We ran ωB97M-V/SMD//B3LYP-D4 on the first transition state (TS1) for aqueous Si-O scission in the SiO2 model cluster SiF3-OSi(OH)3 by HF in the presence of H3O⁺ (3 further explicit waters, etchant at 1 mol/L, its parts already together, associative path; at this point: Si-F forms) and found that its Si(central)–O(leaving) Wiberg index is 0.75, its charge of the central Si in Knizia's intrinsic atomic orbital scheme is 2.12 e, its IAO partial charge of the leaving oxygen atom is -1.02 e and its Si-F WBO (bond being formed) is 0.13. When the third intermediate in the aqueous cleavage of the Si-O bond of SiF3-OGe(OH)3 (a cluster model of SiGe's oxide) by HF with H3O⁺ (3 further explicit waters, etchant at 1 mol/L, its parts already together, associative path; at this point: adduct) is calculated with ωB97M-V/SMD//B3LYP-D4, the Si(central)–O(leaving) Wiberg index is 0.40, the charge of the central Si in Knizia's intrinsic atomic orbital scheme is 2.01 e and the IAO partial charge of the leaving oxygen atom is -0.79 e. When the fourth intermediate in the aqueous cleavage of the Si-O bond of SiF3-OSi(NH2)3 (a cluster model of silicon oxynitride) by HF (3 further explicit waters, etchant at 1 mol/L, associative path; at this point: adduct) is calculated with ωB97M-V/SMD//B3LYP-D4, the Si(central)–O(leaving) Wiberg index is 0.31, the charge of the central Si in Knizia's intrinsic atomic orbital scheme is 1.98 e and the IAO partial charge of the leaving oxygen atom is -0.85 e. We ran ωB97M-V/SMD//B3LYP-D4 on the intermediate species in Si–O bond rupture through attack of NH2O⁻ on Si(OH)2F-OSi(OH)3 (a molecular model of SiO2) in aqueous medium (3 further explicit waters, etchant at 1 mol/L, associative path; at this point: adduct) and found that its Si(central)–O(leaving) Wiberg index is 0.65, its charge of the central Si in Knizia's intrinsic atomic orbital scheme is 1.90 e and its IAO partial charge of the leaving oxygen atom is -1.03 e. When the intermediate in the aqueous cleavage of the Si-O bond of Si(OH)3-OTi(OH)3 (a cluster model of a silicate of Ti) by HF2⁻ (3 further explicit waters, etchant at 1 mol/L, associative path; at this point: adduct) is calculated with ωB97M-V/SMD//B3LYP-D4, the Si(central)–O(leaving) Wiberg index is 0.68, the charge of the central Si in Knizia's intrinsic atomic orbital scheme is 1.90 e, the IAO partial charge of the leaving oxygen atom is -0.87 e and the Wiberg index of the Si–F bond just formed is 0.46. When the second transition state in the aqueous cleavage of the Si-O bond of Si(OH)3-OSi(OH)F2 (a cluster model of SiO2) by water (3 further explicit waters, in pure water, associative path; at this point: Si-O breaks and H transfer) is calculated with ωB97M-V/SMD//B3LYP-D4, the Si(central)–O(leaving) Wiberg index is 0.31, the charge of the central Si in Knizia's intrinsic atomic orbital scheme is 1.89 e and the IAO partial charge of the leaving oxygen atom is -0.94 e. We ran ωB97M-V/SMD//B3LYP-D4 on the first intermediate in the aqueous cleavage of the Si-O bond of Si(OSi(OH)3)2F-OSi(OH)3 (a cluster model of SiO2) by water (3 further explicit waters, in pure water, associative path; at this point: adduct) and found that its Si(central)–O(leaving) Wiberg index is 0.60, its charge of the central Si in Knizia's intrinsic atomic orbital scheme is 1.96 e and its IAO partial charge of the leaving oxygen atom is -1.02 e. When the first transition state (TS1) for aqueous Si-O scission in the SiO2 model cluster Si(OH)3-OSi(OH)3 by H3PO4 in the presence of H3O⁺ (3 further explicit waters, etchant at 1 mol/L, its parts already together, associative path; at this point: Si-O forms and H transfer) is calculated with ωB97M-V/SMD//B3LYP-D4, the Si(central)–O(leaving) Wiberg index is 0.68, the charge of the central Si in Knizia's intrinsic atomic orbital scheme is 1.91 e, the IAO partial charge of the leaving oxygen atom is -1.01 e and the Si-O WBO (bond being formed) is 0.24.